r²SCAN+rVV10 with PBEsol's Born charges and ε∞ predicts that In/F co-doped SrTiO3 perovskite (1 In replacing Ti and 1 F replacing O per 4 f.u.) (minimum-energy configuration among those sampled, fully optimized, P1 symmetry, a ≤ b ≤ c in pseudocubic notation, monodomain, clamped-cell response at 0 K) (remark: this method missed its lab check; the cell is polar, so this may be a frozen ferroelectric's response; omits the quantum motion that keeps real SrTiO3 non-polar) has a large-signal permittivity along a over ±1 MV/cm of 86.8, a dielectric polarisation induced along a by a 1 MV cm⁻¹ field in the lower-permittivity sense of 7.52 μC/cm², an ESD at 1 MV/cm along a (stiffer bias polarity) of 3.41 J/cm³, a change in a-axis polarization from 0 to 1 MV/cm for the field polarity with the larger response of 7.68 μC/cm² and a capacitive energy density at an a-axis electric field of 1 MV/cm with the softer polarity of 3.45 J/cm³.
PBEsol gives a single Pb adatom on monolayer MoS2 (remark: the same calculation in r2SCAN+rVV10 missed its lab check on barriers) a hopping barrier along the easiest diffusion direction of 0.084 eV.
RPBE//rev-vdW-DF2 gives conversion of the ring species cyclo[CCHCHCH(O)CHCH]* to cyclo[CCCHCH(O)CHCH]* with release of H* onto Ru(10-15) a barrier height from the adsorbed reactant to the transition state of 0.88 eV.
a collision-limit estimate on r²SCAN-D4//PBE0-D3(BJ) predicts that the gas-phase reaction ZnMe(SiH3) → ZnMe + SiH3 (remark: not checked against measurements) has a log10 of an upper bound on the high-pressure rate constant in s⁻¹ at 200 °C of -12.8, a log10 of an upper bound on the high-pressure rate constant in s⁻¹ at 300 °C of -7.5 and a log10 of an upper bound on the high-pressure rate constant in s⁻¹ at 400 °C of -3.9.
optB88-vdW//r²SCAN+rVV10 gives the reaction Hf(NEtMe)4 → C12H31HfN4* + H* (by C-H scission; Hf(NEtMe)4 = tetrakis(ethylmethylamido)hafnium) at a full inhibitor layer of pyridine (bound by pyridine → C5H4N* + ½ H2; 4.7 per nm²) on bare Cu(111) (1.48 nm² cell) (remark: not checked against measurements; the inhibitors move aside, over an unknown barrier) an E(adsorbed products) − E(separated reactants) of 1.48 eV.
RPBE//r²SCAN+rVV10 gives the reaction HF(g) → HF(surface, split or whole) on initially bare α-MoO3(010), after adsorbing 0.8 HF per nm² (1.29 nm² cell) (remark: not checked against measurements; the slab may be too thin) a mean energy of reaction for building up this coverage from zero of 0.14 eV.
detailed balance with unit sticking on rev-vdW-DF2 gives Si2H6 on the Ru/Si-terminated CsCl-type RuSi(110) surface (remark: this method missed its lab check on binding energies; an adsorbate has partly split) a log10 of the desorption rate constant in s⁻¹ at 200 °C of -12.1, a log10 of the desorption rate constant in s⁻¹ at 300 °C of -6.9 and a log10 of the desorption rate constant in s⁻¹ at 400 °C of -3.3.
PBEsol predicts that H_i in an a-HfO2 stack between TaN(001) electrodes with 4.8 O/nm² in excess (3.2 Å deep in the electrode from interface 1, areal density 8.0×10¹³ cm⁻²) (remark: one site in one model; includes a wider rearrangement of the stack; only its sign was checked against measurements) has a change in n-type Schottky barrier height, ΔSBH_n (positive with rising EWF) of 0.03 eV.
r²SCAN with half a core hole predicts that an O atom (neighbours Zn at 1.90 Å (which has 4 O), In at 2.05 Å (5 O), In at 2.06 Å (6 O)) in amorphous In-Ga-Zn oxide (In:Ga:Zn = 3:1:2) (defect-free, quenched sample 1, 1 eV broadening, energy scale calibrated to ZnO's measured peak) (remark: not checked against measurements; a learned potential made the glass) has an O K-edge absorption cross section at the 1st of 5 peaks of 1.03 Mb, an oxygen K-edge photoabsorption cross section at peak 2 of 5 of 0.75 Mb, an O K-edge XAS peak height (absolute cross section, 3rd of 5 peaks) of 0.79 Mb, a σ_peak (O K-edge, peak 4 of 5) of 0.75 Mb and a σ_peak (O K-edge, peak 5 of 5) of 0.50 Mb.
HSE06 on r²SCAN geometries gives vacancy-mediated nickel diffusion in W2C (P-31m) (W-site substitutional–vacancy pair, vacancy also on the W site) (remark: not checked against measurements; a hybrid on so coarse a k-mesh is unreliable in a metal; activation energies built on it missed their lab check) a migration barrier within the (001) plane of 2.93 eV.
HSE06-D3(BJ)//r²SCAN+rVV10 predicts that the reaction La* + Cl* + CH4(g) → La(CH3)* + HCl(g) at a top La atom (originally bonded to 8 Cl) on LaCl3 (10-10) (1.96 nm² surface cell) (remark: not checked against measurements) has a ΔE_rxn for the ligand-uptake step of 2.95 eV.
r²SCAN+rVV10 predicts that the reaction [C2H3O2]* + Hf(OiPr)4 → OiPr* + [C2H3O2]Hf(OiPr)3 (Hf(OiPr)4 = tetraisopropoxohafnium) at a full inhibitor layer of acetic acid (bound by AcOH + NH2* → C2H3O2* + NH3; 4.3 per nm²) on amorphous Si3N4 with 4.3 NH2 and 4.3 NH per nm² (1.16 nm² cell) (remark: one patch of a glass that a learned potential made; the slab has a lower form) has a shorter of the two reacting Hf-O distances at the TS of 2.24 angstrom, a transition-state Hf-O distance of the reacting pairs, longer of the two of 2.28 angstrom, a shorter of the two reacting O-Si distances at the TS of 1.82 angstrom and a transition-state O-Si distance of the reacting pairs, longer of the two of 2.35 angstrom.